DFT results

## ZnEt2 adsorbed on bare AlN(10-10), coverage 0.59 per nm², intact
r2SCAN+rVV10 results
remark: at best metastable, as a reacted form is lower in r2SCAN+rVV10
d_min(C_ads-Al_surf): 2.13 Å
d_min(Zn_ads-N_surf): 1.96 Å
maximum change in Zn–C bond length upon adsorption: 0.229 Å
maximum change in C–H bond length upon adsorption: 0.018 Å

## CH2CHCH2 adsorbed on Al-terminated theta-CuAl2(001)
rev-vdW-DF2 results
d_min(C–Al), adsorbate C to surface Al: 2.00 Å
length of the longest C-H bond within the adsorbed species: 1.11 Å
r_max(C–C), adsorbate-internal bonds: 1.54 Å

## CO adsorbed on amorphous Al2O3 with 7.2 F per nm², coverage 0.90 per nm², intact
r2SCAN+rVV10 results
remark: one small patch, and a learned potential made the glass; the surface is metastable, as it has a lower form
d_min(C_ads-Al_surf): 2.22 Å
maximum change in C–O bond length upon adsorption: -0.008 Å

## cyclic surface species cyclo[CCCHCHCH] on the mixed aluminum/iridium-terminated IrAl(110) face
rev-vdW-DF2 results
d_min(C–Al), adsorbate C to surface Al: 2.09 Å
d_min(C–Ir), adsorbate C to surface Ir: 2.12 Å
r_max(C–C), adsorbate-internal bonds: 1.52 Å
C-H bond length of the adsorbed species: 1.09 Å

## CHC adsorbed on the mixed aluminum/scandium-terminated (111) face of Al3Sc already covered with 13.8 nitrogen atoms per square nanometer, 1.16 nm² cell
rev-vdW-DF2 results
remark: the surface itself rearranges; the layer rearranges into a lower form than its reference; the layer is metastable
d_min(C–Al), adsorbate C to surface Al: 2.01 Å
d_min(C–Sc), adsorbate C to surface Sc: 2.71 Å
C–C bond length in the adsorbate: 1.23 Å
C-H bond length of the adsorbed species: 1.08 Å

## surface-bound CHCC on aluminum-terminated RuAl(100)
rev-vdW-DF2 results
d_min(C–Al), adsorbate C to surface Al: 2.04 Å
r_max(C–C), adsorbate-internal bonds: 1.36 Å
C-H bond length of the adsorbed species: 1.10 Å

## CH3CH2CH adsorbed on Al-terminated Al3Ti(110)
rev-vdW-DF2 results
d_min(C–Al), adsorbate C to surface Al: 1.99 Å
d_min(C–Ti), adsorbate C to surface Ti: 2.60 Å
d_min(H–Ti), adsorbate H to surface Ti: 2.03 Å
length of the longest C-H bond within the adsorbed species: 1.14 Å
r_max(C–C), adsorbate-internal bonds: 1.54 Å

## surface-bound CH3C(CH2)(CH3)N on aluminum-terminated Al3Ta(110)
rev-vdW-DF2 results
d_min(C–Al), adsorbate C to surface Al: 2.06 Å
d_min(N–Al), adsorbate N to surface Al: 1.88 Å
d_min(N–Ta), adsorbate N to surface Ta: 2.35 Å
r_max(C–C), adsorbate-internal bonds: 1.56 Å
C-N bond length of the adsorbed species: 1.52 Å

## CH3N(CH3)CCH(ads) on NiAl(110) with Al/Ni termination
rev-vdW-DF2 results
d_min(C–Al), adsorbate C to surface Al: 2.02 Å
d_min(C–Ni), adsorbate C to surface Ni: 2.06 Å
C–C bond length in the adsorbate: 1.43 Å
length of the longest C-N bond within the adsorbed species: 1.46 Å

## cyclo[CH2CH2CH2CHCHCH] adsorbed on Al-terminated γ-TiAl(110)
rev-vdW-DF2 results
d_min(C–Al), adsorbate C to surface Al: 2.21 Å
r_max(C–C), adsorbate-internal bonds: 1.53 Å